{"compound": "CH2OH adsorbed on Ir(211) precovered with 1.6 (Cp) per nm²", "system": "1.82 nm² cell", "method": "rev-vdW-DF2", "remark": "this method missed its lab check on clean surfaces; an adsorbed state may be short-lived; the clean surface's cell may differ in width", "weakening of adsorption relative to the clean surface (positive if weaker) [eV]": 0.16}
{"compound": "CH₃CH₂O adsorbed on the (110) face of molybdenum with an existing adlayer of 2.3 acac/nm²", "system": "1.75 nm² cell, acac: acetylacetonate", "method": "RPBE//rev-vdW-DF2", "remark": "the same calculation in rev-vdW-DF2 missed its lab check on clean surfaces; the layer has a lower arrangement that the search missed; the clean surface's cell may differ in width", "weakening of adsorption relative to the clean surface (positive if weaker) [eV]": 0.50}
{"compound": "Rh(EtCp)(cod) adsorbed on Rh(211) precovered with 7.3 CO per nm²", "system": "1.78 nm² cell, cod: 1,5-cyclooctadiene", "method": "RPBE//rev-vdW-DF2", "remark": "the same calculation in rev-vdW-DF2 missed its lab check on clean surfaces; an adsorbate's ring lies on the surface, and has nearly left its metal; an adsorbed state may be short-lived", "weakening of adsorption relative to the clean surface (positive if weaker) [eV]": 2.13}
{"compound": "Al(CH₃)₃ adsorbed on (110)-oriented, Al/Co-terminated CoAl after prior adsorption of 6.6 CH₃ per nm²", "system": "0.91 nm² of surface per periodic cell", "method": "r2SCAN+rVV10//rev-vdW-DF2", "remark": "the same calculation in rev-vdW-DF2 missed its lab check on clean surfaces; an adsorbed state may be short-lived; it may split as it lands; the slab's lower magnetic state isn't used; it binds differently on the clean surface", "weakening of adsorption relative to the clean surface (positive if weaker) [eV]": 1.14}
{"compound": "CHOH adsorbed on the (101̄5) face of ruthenium with an existing adlayer of 1.8 acac/nm²", "system": "1.69 nm² cell, acac: acetylacetonate", "method": "RPBE//rev-vdW-DF2", "remark": "the same calculation in rev-vdW-DF2 missed its lab check on clean surfaces; the clean surface's cell may differ in width", "weakening of adsorption relative to the clean surface (positive if weaker) [eV]": 0.06}
{"compound": "SiH3SiH2SiH2 adsorbed on Si-terminated TaSi2(10-12) precovered with 9.2 Cl per nm²", "system": "1.53 nm² cell", "method": "optB88-vdW//rev-vdW-DF2", "remark": "the same calculation in rev-vdW-DF2 missed its lab check on clean surfaces; the surface itself rearranges; the layer rearranges into a higher form than its reference, and a lower one may exist; an adsorbed state may be short-lived; the layer has a lower arrangement that the search missed; may include a further rebuilding of the surface; the layer is metastable", "weakening of adsorption relative to the clean surface (positive if weaker) [eV]": 2.10}
{"compound": "Al(CH3)3 adsorbed on Al-terminated Al3Ta(110) precovered with 8.6 CH3 per nm²", "system": "1.4 nm² cell", "method": "RPBE//rev-vdW-DF2", "remark": "the same calculation in rev-vdW-DF2 missed its lab check on clean surfaces; an adsorbed state may be short-lived; it may split as it lands; the layer has a lower arrangement that the search missed; it binds differently on the clean surface", "weakening of adsorption relative to the clean surface (positive if weaker) [eV]": 0.42}
{"compound": "adsorbed HI on the Si-terminated (101̄2) surface of NbSi₂ at a preadsorbed Si coverage of 9.8 atoms nm⁻²", "system": "1.53 nm² of surface per periodic cell", "method": "RPBE//rev-vdW-DF2", "remark": "the same calculation in rev-vdW-DF2 missed its lab check on clean surfaces; an adsorbed state may be short-lived; it binds differently on the clean surface", "weakening of adsorption relative to the clean surface (positive if weaker) [eV]": 0.06}
{"compound": "atomic H adsorbed on Co/Si-terminated CoSi(100) precovered with 1.3 iPr-amd per nm²", "system": "1.56 nm² cell, iPr-amd: N,N'-diisopropylacetamidinate", "method": "r2SCAN+rVV10//rev-vdW-DF2", "remark": "the same calculation in rev-vdW-DF2 missed its lab check on clean surfaces; the slab's lower magnetic state isn't used; the clean surface's cell may differ in width", "weakening of adsorption relative to the clean surface (positive if weaker) [eV]": -0.04}
{"compound": "ScCp2Cl adsorbed on Al/Sc-terminated Al3Sc(111) precovered with 3.4 CH3CH(CH2)CH3 per nm²", "system": "2.03 nm² of surface per periodic cell", "method": "r2SCAN+rVV10//rev-vdW-DF2", "remark": "the same calculation in rev-vdW-DF2 missed its lab check on clean surfaces; it binds differently on the clean surface", "weakening of adsorption relative to the clean surface (positive if weaker) [eV]": 0.83}
{"compound": "SiH₂I₂ adsorbed on a Ni/Si-terminated NiSi(111) slab already carrying 1.3 iPr-amd per nm²", "system": "1.54 nm² cell, iPr-amd: N,N'-diisopropylacetamidinate", "method": "r2SCAN+rVV10//rev-vdW-DF2", "remark": "the same calculation in rev-vdW-DF2 missed its lab check on clean surfaces; an adsorbed state may be short-lived; the clean surface's cell may differ in width; it binds differently on the clean surface", "weakening of adsorption relative to the clean surface (positive if weaker) [eV]": 0.07}
{"compound": "Al(CH3)3 adsorbed on Al-terminated θ-CuAl2(001) precovered with 1.1 iPr-amd per nm²", "system": "1.83 nm² cell, iPr-amd: N,N'-diisopropylacetamidinate", "method": "optB88-vdW//rev-vdW-DF2", "remark": "the same calculation in rev-vdW-DF2 missed its lab check on clean surfaces; the clean surface's cell may differ in width", "weakening of adsorption relative to the clean surface (positive if weaker) [eV]": -0.06}